Simulation summary

rev-vdW-DF2 predicts that the reaction Zr(cyclo[CCHCHCHCH])* → Zr* + cyclo[CCHCHCHCH]* on Si-terminated ZrSi2(021) (axes c < a < b) has a r(Zr···C) of the scissile bond in the transition structure of 2.67 angstrom, an imaginary frequency of the transition state (magnitude, rigid slab) of 141 cm^-1, a transition-state net Bader charge of the adsorbate of -0.02 e and a ZPE difference between transition state and initial state of -0.05 eV.